Compound, Symmetry, Theory, Result
Cs2CeO3, Cmc21, DFT (r2SCAN), n-type DOS effective mass 43 mₑ; N_c at 300 K 7.2e+21 per cm³; spacing of the two lowest CBs 0.00 eV; effective hole mass 6.1 mₑ; density-of-states mass m_d* for holes 12 mₑ; N_V (300 K) 1.1e+21 per cm³
Mn₄O(PO₄)₂, P2₁/c, r²SCAN+U, n-type DOS effective mass 0.49 mₑ; N_c at 300 K 8.6e+18 per cm³; E(next same-spin CB) − E(lowest CB) 0.93 eV; effective hole mass 5.4 mₑ; density-of-states mass m_d* for holes 6.3 mₑ; N_V (300 K) 4e+20 per cm³
Ag3VS4, C2/c, DFT (r2SCAN), n-type DOS effective mass 1.5 mₑ; N_c at 300 K 4.6e+19 per cm³; spacing of the two lowest CBs 0.00 eV; effective hole mass 1.6 mₑ; density-of-states mass m_d* for holes 2.7 mₑ; N_V (300 K) 1.1e+20 per cm³
CoSnS, P21/c, DFT (r2SCAN), n-type DOS effective mass 3.3 mₑ; N_c at 300 K 1.5e+20 per cm³; spacing of the two lowest CBs 0.25 eV; effective hole mass 0.42 mₑ; density-of-states mass m_d* for holes 0.63 mₑ; N_V (300 K) 1.3e+19 per cm³
SrCuSbTe₃, P2₁/m, r²SCAN+rVV10, n-type DOS effective mass 0.37 mₑ; N_c at 300 K 5.7e+18 per cm³; spacing of the two lowest CBs 0.21 eV; effective hole mass 0.82 mₑ; density-of-states mass m_d* for holes 3.6 mₑ; N_V (300 K) 1.7e+20 per cm³
Na₃NdY₂S₆, C2/m, DFT (r2SCAN), n-type DOS effective mass 1.4 mₑ; N_c at 300 K 4.2e+19 per cm³; spacing of the two lowest CBs 0.38 eV; effective hole mass 1.3 mₑ; density-of-states mass m_d* for holes 2.9 mₑ; N_V (300 K) 1.3e+20 per cm³
BiMnO(AsO4), P-1, r²SCAN+U, n-type DOS effective mass 1.9 mₑ; N_c at 300 K 6.6e+19 per cm³; E(next same-spin CB) − E(lowest CB) 0.06 eV; effective hole mass 36 mₑ; density-of-states mass m_d* for holes 16 mₑ; N_V (300 K) 1.6e+21 per cm³
RbScGa₂Cl₆, R3, r²SCAN+rVV10, n-type DOS effective mass 14 mₑ; N_c at 300 K 1.3e+21 per cm³; spacing of the two lowest CBs 0.00 eV; effective hole mass 1.6 mₑ; density-of-states mass m_d* for holes 1.7 mₑ; N_V (300 K) 5.6e+19 per cm³
RbNa₇Co₂O₆, C2/m, DFT (r2SCAN), n-type DOS effective mass 0.86 mₑ; N_c at 300 K 2e+19 per cm³; E(next same-spin CB) − E(lowest CB) 0.30 eV; density-of-states mass m_d* for holes 23 mₑ; N_V (300 K) 2.8e+21 per cm³; E(VB) − E(VB−1) in the spin channel of the valence-band maximum 0.04 eV
BiZnO₂F, P2₁/m, r²SCAN+rVV10, n-type DOS effective mass 1.3 mₑ; N_c at 300 K 3.7e+19 per cm³; spacing of the two lowest CBs 0.82 eV; effective hole mass 1.6 mₑ; density-of-states mass m_d* for holes 12 mₑ; N_V (300 K) 1.1e+21 per cm³
Bi3B6O14, P1, DFT (r2SCAN), n-type DOS effective mass 3.8 mₑ; N_c at 300 K 1.9e+20 per cm³; E(next same-spin CB) − E(lowest CB) 3.79 eV; energy of the opposite-spin conduction band minimum above the CBM 3.62 eV; effective hole mass 2.5 mₑ; density-of-states mass m_d* for holes 3.8 mₑ
Cd₂Sn₂SbP₃, C2, r²SCAN+rVV10, n-type DOS effective mass 0.055 mₑ; N_c at 300 K 3.2e+17 per cm³; spacing of the two lowest CBs 1.07 eV; effective hole mass 0.38 mₑ; density-of-states mass m_d* for holes 0.48 mₑ; N_V (300 K) 8.2e+18 per cm³
Ba₃(PSe₄)(PO₄), P1̄, DFT (r2SCAN), n-type DOS effective mass 0.93 mₑ; N_c at 300 K 2.2e+19 per cm³; spacing of the two lowest CBs 0.45 eV; effective hole mass 0.98 mₑ; density-of-states mass m_d* for holes 1.6 mₑ; N_V (300 K) 5.3e+19 per cm³
BaTiSe₃ (barium titanium selenide), Cc, r²SCAN+rVV10, n-type DOS effective mass 0.83 mₑ; N_c at 300 K 1.9e+19 per cm³; spacing of the two lowest CBs 0.84 eV; effective hole mass 0.68 mₑ; density-of-states mass m_d* for holes 0.83 mₑ; N_V (300 K) 1.9e+19 per cm³
C₁₃H₁₇BrN₂O, P2₁, r²SCAN+rVV10, n-type DOS effective mass 4.3 mₑ; N_c at 300 K 2.2e+20 per cm³; spacing of the two lowest CBs 0.07 eV; effective hole mass 15 mₑ; density-of-states mass m_d* for holes 8.7 mₑ; N_V (300 K) 6.5e+20 per cm³
Ac₃Tc₂O₁₀, C2/m, DFT (r2SCAN), n-type DOS effective mass 3.1 mₑ; N_c at 300 K 1.4e+20 per cm³; E(next same-spin CB) − E(lowest CB) 0.09 eV; effective hole mass 9.3 mₑ; density-of-states mass m_d* for holes 10 mₑ; N_V (300 K) 8.4e+20 per cm³
Ba₈Cr₃N₈, C2/m, DFT (r2SCAN), n-type DOS effective mass 4.6 mₑ; N_c at 300 K 2.5e+20 per cm³; E(next same-spin CB) − E(lowest CB) 0.03 eV; effective hole mass 2.1 mₑ; density-of-states mass m_d* for holes 2.7 mₑ; N_V (300 K) 1.1e+20 per cm³
Bi2CoTiO6, Pm, r²SCAN+U, n-type DOS effective mass 0.40 mₑ; N_c at 300 K 6.3e+18 per cm³; E(next same-spin CB) − E(lowest CB) 0.93 eV; effective hole mass 5.5 mₑ; density-of-states mass m_d* for holes 6.8 mₑ; N_V (300 K) 4.5e+20 per cm³
LiBeInBr4, P21/m, r²SCAN+rVV10, n-type DOS effective mass 3.7 mₑ; N_c at 300 K 1.8e+20 per cm³; spacing of the two lowest CBs 0.00 eV; effective hole mass 1.0 mₑ; density-of-states mass m_d* for holes 1.7 mₑ; N_V (300 K) 5.7e+19 per cm³
FeReF₆, C2/m, r²SCAN+U, n-type DOS effective mass 5.1 mₑ; N_c at 300 K 2.9e+20 per cm³; E(next same-spin CB) − E(lowest CB) 0.03 eV; energy of the opposite-spin conduction band minimum above the CBM 0.92 eV; effective hole mass 7.4 mₑ; density-of-states mass m_d* for holes 5.5 mₑ
BaHg(SeO3)2, R-3, DFT (r2SCAN), n-type DOS effective mass 1.4 mₑ; N_c at 300 K 4.2e+19 per cm³; spacing of the two lowest CBs 2.08 eV; effective hole mass 2.7 mₑ; density-of-states mass m_d* for holes 3.5 mₑ; N_V (300 K) 1.6e+20 per cm³
Cs3RbCo2Br8, P-3m1, r²SCAN+U+rVV10, n-type DOS effective mass 9.6 mₑ; N_c at 300 K 7.4e+20 per cm³; E(next same-spin CB) − E(lowest CB) 0.00 eV; effective hole mass 39 mₑ; density-of-states mass m_d* for holes 18 mₑ; N_V (300 K) 2e+21 per cm³
monoclinic terbium oxyhydroxide, -, DFT (r2SCAN), n-type DOS effective mass 0.47 mₑ; N_c at 300 K 8e+18 per cm³; spacing of the two lowest CBs 0.51 eV; effective hole mass 1.7 mₑ; density-of-states mass m_d* for holes 2.2 mₑ; N_V (300 K) 8.4e+19 per cm³
NaLiPaSe₃, P2₁/m, r²SCAN+rVV10, n-type DOS effective mass 12 mₑ; N_c at 300 K 9.9e+20 per cm³; E(next same-spin CB) − E(lowest CB) 0.03 eV; density-of-states mass m_d* for holes 24 mₑ; N_V (300 K) 2.9e+21 per cm³; E(VB) − E(VB−1) in the spin channel of the valence-band maximum 0.04 eV